Q: What does r2SCAN give for a neutral C vacancy (site 4 of 5) in TiSi4C5 [Cm] (30-atom cell)?
A: The total spin moment m_s of the cell is 2.001 μ_B and the largest atomic spin magnetic moment is 0.454 μ_B.